First-principles data

Crystal & Theory & Remark & Thermochemical threshold E_th(0 K) [eV] \\
\hline
the gas-phase dissociative electron attachment e⁻ + BMe2(SiCl3) → BMe(SiCl3) + CH3⁻ & B2GP-PLYP-D3(BJ)//ωB97X-D3(BJ) & not checked against measurements & 4.33 \\
gas-phase dissociative electron attachment e⁻ + CoCp(OH2) → Co(OH2)⁻ (as loosely held pieces) + Cp & B2GP-PLYP-D3(BJ)//ωB97X-D3(BJ) & not checked against measurements & 2.58 \\